Crystal	Space group	Functional	ε_1 at 633 nm	Imaginary relative permittivity (2nk) at 633 nm
Au6 Cu2 In1	C2/m	r2SCAN	-12	5.6
La2 Pt3 Sc1 Si4	P4̄m2	r2SCAN	0.39	16